1. TcBaO₃ in Pm3̄m, double counting: following, bands: r2scan, kelvin: 600: r²SCAN+DMFT at 600 K with no U on the anions, paramagnetic paramagnet's gap by DMFT 0.0 eV, paramagnet's largest lasting local moment along one axis by DMFT 0.77 μB, largest instantaneous local moment along one axis by DMFT 1.82 μB
2. Mo₂VLiN₄ in Pnnm, double counting: following, bands: r2scan, kelvin: 600: r²SCAN+DMFT at 600 K, paramagnetic paramagnet's gap by DMFT 0.0 eV, largest instantaneous local moment along one axis by DMFT 2.13 μB
3. IrFe₃Ba₂As₄ in C222, double counting: fixed, bands: r2scan, kelvin: 600: r²SCAN+DMFT at 600 K with a fixed double counting, paramagnetic paramagnet's gap by DMFT 0.0 eV
4. Ga₄RhLaGe₂ in P4/mmm: r²SCAN+DMFT at 600 K with a fixed double counting, paramagnetic paramagnet's gap by DMFT 0.0 eV, mass enhancement by DMFT 1.01, electronic heat capacity coefficient γ by DMFT, per formula unit 4.3 mJ/(mol K²), largest instantaneous local moment along one axis by DMFT 1.16 μB, paramagnet's largest lasting local moment along one axis by DMFT 0.02 μB
5. CoCrErSi₂ in P4/nmm, double counting: fixed, bands: pbesol, kelvin: 600: PBEsol+DMFT at 600 K with a fixed double counting, paramagnetic (remark: 4f levels left out; 4f moments left out) paramagnet's gap by DMFT 0.0 eV, mass enhancement by DMFT 3.10, electronic heat capacity coefficient γ by DMFT, per formula unit 39.5 mJ/(mol K²), lasting local moment by DMFT 1.78 μB, instantaneous local moment by DMFT 2.66 μB
6. CoPdSb2 in P-3m1, double counting: fixed, bands: r2scan, kelvin: 600: r²SCAN+DMFT at 600 K with a fixed double counting, paramagnetic paramagnet's gap by DMFT 0.0 eV, mass enhancement by DMFT 1.25, electronic heat capacity coefficient γ by DMFT, per formula unit 7.4 mJ/(mol K²), paramagnet's largest lasting local moment along one axis by DMFT 0.20 μB, largest instantaneous local moment along one axis by DMFT 1.34 μB
7. L12 TiNi3 in Pm-3m, double counting: fixed, bands: r2scan, kelvin: 600: r²SCAN+DMFT at 600 K with a fixed double counting, paramagnetic paramagnet's gap by DMFT 0.0 eV, mass enhancement by DMFT 1.15
8. Mn7Rh8P in Pm-3m, double counting: fixed, kelvin: 600: r²SCAN+DMFT at 600 K with a fixed double counting, paramagnetic paramagnet's gap by DMFT 0.0 eV, paramagnet's largest lasting local moment along one axis by DMFT 3.91 μB, largest instantaneous local moment along one axis by DMFT 4.02 μB